Simulation summary

Ga-site Mg in Ga₄SiO₈ in C2/m (site 4i at 0.24 0 0.64, in the growth that favours it most) was studied in r²SCAN with HSE06 band edges (remark: further charges may be stable), where its E_f(q = 0, EF = E_VBM) equals 1.59 eV and its E_f(q = -1, EF = E_VBM) equals 2.90 eV. S-site F in KTbS₂ in R-3m was studied in HSE06 (remark: 4f levels left out), where its (1+/0) defect level above the top of the valence band equals 3.13 eV and its (1+/0) defect level below the bottom of the conduction band equals 0.06 eV. The (100) surface plane of tetragonal MnCuAs (terminated by half a plane of MnCuAs over MnCuAs) was studied in r²SCAN, where its surface energy σ equals 0.95 J/m^2. A random solid solution of Sn₀.₇₆₂Nb₀.₂₃₈Se₂ in P-3m1 was studied in HSE06, where its theoretical band-gap energy equals 0.51 eV. Within HSE06, the (130) surface of NaZn(SO4)F in C2/c (ending in 2 O over OF, from the bulk band edges) is found to have an E_vac − E_CBM of 1.96 eV. Within r²SCAN, BiMg₂O₂(PO₄) in Cmcm is found to have an E_above_hull of 0.0 meV atom⁻¹, a cohesive energy of 5.11 eV per atom, a mass per unit volume of 5.19 g/cm^3 and a SOC-corrected formation energy of -2.453 eV per atom. Cd on In's site in CdIn4P4Se in R3m (site 3a at 0 0 0.59) was studied in r²SCAN+rVV10 with HSE06 band edges, where its (0/1-) defect level above the top of the valence band equals 0.06 eV and its (0/1-) defect level below the bottom of the conduction band equals 1.19 eV. The (111) surface of Sr4Ti4O11 in Amm2 (ending in half a plane of Ti over O) was studied in r²SCAN, where its workfunction equals 2.37 eV.